DFT results

Within r2SCAN, the (10-11) surface of CoNi4 [R-3m] (6.3 Å film) is found to have an average nearest-neighbor distance ⟨d_NN⟩ of 2.386 angstrom, a z_max − z_min of the slab's atomic positions of 5.677 angstrom and a minimum atomic pair distance r_min of 2.375 angstrom.
Within r2SCAN, the FeCo₆Ni₂ (1 1 0) surface [Immm] (slab thickness = 9.3 Å) is found to have an average nearest-neighbor distance ⟨d_NN⟩ of 2.368 angstrom, a z_max − z_min of the slab's atomic positions of 8.233 angstrom and a minimum atomic pair distance r_min of 2.288 angstrom.
Within r2SCAN, the (100) surface of Mg3La2Pd2 [C2/m] (9.6 Å film) is found to have an average nearest-neighbor distance ⟨d_NN⟩ of 2.763 angstrom, a z_max − z_min of the slab's atomic positions of 7.726 angstrom and a minimum atomic pair distance r_min of 2.665 angstrom.
Within r2SCAN, the CuZn₈ (1 0 0) surface [I4/mmm] (slab thickness = 8.0 Å) is found to have an average nearest-neighbor distance ⟨d_NN⟩ of 2.617 angstrom, a z_max − z_min of the slab's atomic positions of 6.786 angstrom and a minimum atomic pair distance r_min of 2.572 angstrom.
the VIr₃In₂ (1 0 1) surface [P4/mmm] (slab thickness = 8.4 Å) was studied in PBEsol, where its average nearest-neighbor distance ⟨d_NN⟩ equals 2.611 angstrom, its z_max − z_min of the slab's atomic positions equals 7.579 angstrom and its minimum atomic pair distance r_min equals 2.469 angstrom.
A nanosheet of CdAlCl₄ [P1̄] (1L) was studied in HSE06+D3, where its average nearest-neighbor distance ⟨d_NN⟩ equals 2.222 angstrom, its geometric thickness (center to center of the outermost atoms) equals 5.971 angstrom, its a-axis lattice constant equals 6.644 angstrom and its lattice constant b equals 6.650 angstrom.
A nanosheet of Sn₂PtSe₆ [P3̄1m] (1L) was studied in r2SCAN+rVV10, where its average nearest-neighbor distance ⟨d_NN⟩ equals 2.554 angstrom, its geometric thickness (center to center of the outermost atoms) equals 2.984 angstrom and its a-axis lattice constant equals 6.522 angstrom.
The (110) surface of La3Zn2Al [P4/mmm] (10.4 Å film) was studied in r2SCAN, where its average nearest-neighbor distance ⟨d_NN⟩ equals 3.169 angstrom, its z_max − z_min of the slab's atomic positions equals 8.107 angstrom and its minimum atomic pair distance r_min equals 3.061 angstrom.
the Sr₂NbO₄ (1 0 0) surface [I4/mmm] (slab thickness = 8.0 Å) was studied in r2SCAN, where its average nearest-neighbor distance ⟨d_NN⟩ equals 2.120 angstrom, its z_max − z_min of the slab's atomic positions equals 6.281 angstrom and its minimum atomic pair distance r_min equals 1.938 angstrom.
Within HSE06, the RbAgS₃ (0 0 1) surface [C2/c] (slab thickness = 7.0 Å) is found to have an average nearest-neighbor distance ⟨d_NN⟩ of 2.379 angstrom, a z_max − z_min of the slab's atomic positions of 5.834 angstrom and a minimum atomic pair distance r_min of 2.068 angstrom.
A (110) film of TiW2Mn (about 9 Å thick, with Nb for the outermost Ti) was studied in PBEsol, where its average nearest-neighbor distance ⟨d_NN⟩ equals 2.566 angstrom, its geometric thickness (center to center of the outermost atoms) equals 6.679 angstrom and its first-neighbor distance from a substitutional site to the film's host atoms equals 2.664 angstrom.
Within PBEsol, the EuAgSeF (1 0 1) surface [P4/nmm] (slab thickness = 11.1 Å) is found to have an average nearest-neighbor distance ⟨d_NN⟩ of 2.545 angstrom, a z_max − z_min of the slab's atomic positions of 10.81 angstrom and a minimum atomic pair distance r_min of 2.357 angstrom.
Within r2SCAN, the (110) surface of Mn2Fe3Pt2Ni3 [P4mm] (5.5 Å film) (remark: not the ground state) is found to have an average nearest-neighbor distance ⟨d_NN⟩ of 2.498 angstrom, a z_max − z_min of the slab's atomic positions of 4.360 angstrom and a minimum atomic pair distance r_min of 2.314 angstrom.
Within HSE06, the MgGeN₂ (0 1 0) surface [P2₁/c] (slab thickness = 9.8 Å) is found to have an average nearest-neighbor distance ⟨d_NN⟩ of 1.867 angstrom, a z_max − z_min of the slab's atomic positions of 8.220 angstrom and a minimum atomic pair distance r_min of 1.724 angstrom.
the Li₂CaBr₄ (1 1 0) surface [C2/m] (slab thickness = 16.2 Å) was studied in HSE06, where its average nearest-neighbor distance ⟨d_NN⟩ equals 2.538 angstrom, its z_max − z_min of the slab's atomic positions equals 15.73 angstrom and its minimum atomic pair distance r_min equals 2.384 angstrom.
Within PBEsol, a (100) surface slab of LaIrGeN (ca. 10 Å thick, in the ordered crystal's own setting, outermost Ir sites occupied by Ru) is found to have an average nearest-neighbor distance ⟨d_NN⟩ of 2.135 angstrom, a geometric thickness (center to center of the outermost atoms) of 8.393 angstrom and a first-neighbor distance from a substitutional site to the film's host atoms of 2.405 angstrom.